Calculated properties

We ran HSE06 on tetragonal ordered Ga0.2Al0.8N (100) in I-4, no. 82 (7.0 Å film) and found that its surface energy is 4.3 J/m2. We ran HSEsol on the (100) surface of MgZnSe2 in Pmn21 (6.1 Å film) (remark: doubtful: it includes the strain energy of another functional's geometry) and found that its surface energy is 0.5 J/m2. We ran MACE-MPA-0 (machine-learned potential) on tetragonal K2CdGeSe4 (100) in I-42m, no. 121 (11.9 Å film) and found that its surface energy is 0.2 J/m2. When tetragonal Ta2NbGe2 (100) in P4/mbm, no. 127 (3.4 Å film) is calculated with SevenNet-0 (machine-learned potential), the surface energy is 2.2 J/m2. We ran PBEsol+D3 on the (100) surface of Al6AsSb5 in C2 (19.3 Å film) (remark: doubtful: it includes the strain energy of another functional's geometry) and found that its surface energy is 0.7 J/m2. We ran r²SCAN on the (101) surface of Y3CuZn2 in P4/mmm (9.9 Å film) and found that its surface energy is 1.4 J/m2. When the (100) surface of Ag3AsS4 in I-42m (5.6 Å film) is calculated with optPBE-vdW (remark: doubtful: it includes the strain energy of another functional's geometry), the surface energy is 0.4 J/m2. We ran PET-OMat-S (machine-learned potential) on tetragonal YSc8 (110) in I4/mmm, no. 139 (13.8 Å film) and found that its surface energy is 1.0 J/m2. When trigonal MgPb2Se3 (10-10) in P-3m1, no. 164 (10.8 Å film) is calculated with HSE06, the surface energy is 0.4 J/m2. We ran r²SCAN on the (101) surface of Hf2Ni in I4/mcm (10.0 Å film) and found that its surface energy is 2.0 J/m2. When monoclinic In2GaAlSe6 (110) in C2/c, no. 15 (8.7 Å film) is calculated with HSE06, the surface energy is 0.3 J/m2. We ran r²SCAN on orthorhombic LaBi2Sb2 (001) in Cmcm, no. 63 (9.5 Å film) (remark: doubtful: it includes the strain energy of another functional's geometry) and found that its surface energy is 0.3 J/m2. We ran PET-OMat-S (machine-learned potential) on the (110) surface of TaW5 in C2/m (6.0 Å film) and found that its surface energy is 3.5 J/m2. When orthorhombic YCoGe2 (001) in Cmcm, no. 63 (6.1 Å film) is calculated with HSE06 (remark: doubtful: it includes the strain energy of another functional's geometry), the surface energy is 1.3 J/m2. When monoclinic InNbO4 (001) in C2/m, no. 12 (13.3 Å film) is calculated with PBEsol, the surface energy is 0.9 J/m2. When cubic Li2ZnSi (110) in F-43m, no. 216 (8.5 Å film) is calculated with optPBE-vdW (remark: doubtful: it includes the strain energy of another functional's geometry), the surface energy is 0.7 J/m2. We ran PBEsol on tetragonal VWSi4 (110) in P4/mmm, no. 123 (9.0 Å film) and found that its surface energy is 2.5 J/m2. When the (10-11) surface of Ta7Rh6 in R-3m (8.8 Å film) is calculated with PET-MAD-S 1.6 (machine-learned potential), the surface energy is 2.9 J/m2. We ran HSE06 on monoclinic Tl2WCl4Br2 (001) in C2/m, no. 12 (11.4 Å film) (remark: doubtful: it includes the strain energy of another functional's geometry) and found that its surface energy is 0.0 J/m2. When tetragonal Rh4PtGa5 (110) in P4/mmm, no. 123 (8.3 Å film) is calculated with HSE06 (remark: doubtful: it includes the strain energy of another functional's geometry), the surface energy is 1.4 J/m2. We ran r2SCAN-L on monoclinic Cu2CdSiS3Se (010) in Cm, no. 8 (15.5 Å film) (remark: doubtful: it includes the strain energy of another functional's geometry) and found that its surface energy is 0.5 J/m2. We ran HISS on the (001) surface of BaAuGa in P213 (13.8 Å film) (remark: doubtful: it includes the strain energy of another functional's geometry) and found that its surface energy is 0.8 J/m2. We ran HSE06 on monoclinic ZrWMoN2 (010) in Cc, no. 9 (5.2 Å film) (remark: doubtful: it includes the strain energy of another functional's geometry) and found that its surface energy is 2.3 J/m2. We ran PET-MAD-S 1.6 (machine-learned potential) on trigonal NaLiZnTe2 (11-20) in P3m1, no. 156 (6.6 Å film) and found that its surface energy is 0.3 J/m2. When orthorhombic BaGa2Si2 (100) in Cmcm, no. 63 (8.5 Å film) is calculated with r²SCAN, the surface energy is 0.8 J/m2. When cubic TaPtCuZn (110) in F-43m, no. 216 (13.0 Å film) is calculated with AM05 (remark: doubtful: it includes the strain energy of another functional's geometry), the surface energy is 2.4 J/m2. We ran r²SCAN on tetragonal Y4SiAs2Se (100) in I-4m2, no. 119 (5.7 Å film) and found that its surface energy is 0.7 J/m2. When tetragonal YZnRhGe2 (100) in I-4m2, no. 119 (4.0 Å film) is calculated with r2SCAN+rVV10, the surface energy is 1.5 J/m2. We ran PET-OMAD-S (machine-learned potential) on tetragonal TiSiSb (100) in P4/nmm, no. 129 (7.2 Å film) and found that its surface energy is 1.5 J/m2. We ran HISS on orthorhombic KCuS (001) in Pnma, no. 62 (9.3 Å film) (remark: doubtful: it includes the strain energy of another functional's geometry) and found that its surface energy is 0.4 J/m2. We ran r²SCAN on the (11-20) surface of Fe in P6/mmm (5.7 Å film) (remark: doubtful) and found that its surface energy is 2.3 J/m2. Experimentally, Fe (Im-3m) has a mean surface energy of 2 J/m² (rounded value). We ran PET-OMAD-S (machine-learned potential) on tetragonal HfTi2Ge2 (101) in P4/mbm, no. 127 (12.2 Å film) and found that its surface energy is 2.2 J/m2.